First-principles data

reaction Mo(NH2)* → Mo* + NH2* on Mo/N-terminated β-Mo2N(001)
functional: harmonic transition-state theory on RPBE//rev-vdW-DF2
log10 of the forward rate constant in s⁻¹ (200 °C): 4.4
log10 of the forward rate constant in s⁻¹ (300 °C): 5.9
log10 of the forward rate constant in s⁻¹ (400 °C): 6.9
log10 of the backward rate constant in s⁻¹ (300 °C, per site at unit coverages): 9.5

the reaction CO2* → CO* + O* on Mo(321)
functional: harmonic transition-state theory on optB88-vdW//rev-vdW-DF2
remark: the same calculation in rev-vdW-DF2 missed its lab check on barriers
log10 of the forward rate constant in s⁻¹ (200 °C): 8.9
log10 of the forward rate constant in s⁻¹ (300 °C): 9.6
log10 of the forward rate constant in s⁻¹ (400 °C): 10.1
log10 of the backward rate constant in s⁻¹ (300 °C, per site at unit coverages): -1.9
log10 of the reaction probability per collision from the gas (300 °C): 0.0

CH₂CH(CH₂)O* → CH₂CH(CH)O* + H* on Ir(111)
functional: harmonic transition-state theory on rev-vdW-DF2
remark: this method missed its lab check on barriers
log10 of the forward rate constant in s⁻¹ (200 °C): 5.5
log10 of the forward rate constant in s⁻¹ (300 °C): 6.8
log10 of the forward rate constant in s⁻¹ (400 °C): 7.8
log10 of the backward rate constant in s⁻¹ (300 °C, per site at unit coverages): 9.4

reaction Ru(Me-amd)2(CO)2* + O* → Ru(Me-amd)(CO)2* + CH3NC(CH3)(O)NCH3* on Ru(10-11), Me-amd: N,N'-dimethylacetamidinate
functional: harmonic transition-state theory on r2SCAN+rVV10//rev-vdW-DF2
remark: the same calculation in rev-vdW-DF2 missed its lab check on barriers; the saddle is only one stage's, and another may be higher; DFT didn't follow the whole path
log10 of the forward rate constant in s⁻¹ (200 °C, per site at unit coverages): -7.1
log10 of the forward rate constant in s⁻¹ (300 °C, per site at unit coverages): -3.8
log10 of the forward rate constant in s⁻¹ (400 °C, per site at unit coverages): -1.4
log10 of the backward rate constant in s⁻¹ (300 °C, per site at unit coverages): -3.6